Computed values

HSE run on Hf₃Se₅Te₃Zr (Pm) finished: calculated bandgap energy = 0.00 eV